DFT results

## (010) N2OTi2 surface in No. 1
r2SCAN+rVV10 results
surface energy per unit area: 1.66 J m⁻²

## (001) AuOY3 surface in No. 63
r2SCAN+rVV10 results
surface energy per unit area: 1.30 J m⁻²

## (010) BCoFe surface in No. 69
DFT (r2SCAN) results
surface energy per unit area: 2.82 J m⁻²

## (112) Al2CS surface in No. 122
r2SCAN+rVV10 results
surface energy per unit area: 1.73 J m⁻²

## (01-15) Ti4V3 surface in No. 166
DFT (PBEsol) results
surface energy per unit area: 2.10 J m⁻²

## (131) Ba6Bi3O surface in No. 36
r2SCAN+rVV10 results
surface energy per unit area: 0.45 J m⁻²

## Cu2HgSiSe3S in Cm, (001) surface
DFT (r2SCAN) results
surface energy per unit area: 0.30 J m⁻²

## (011) B2DyRu surface in No. 62
DFT (r2SCAN) results
surface energy per unit area: 2.13 J m⁻²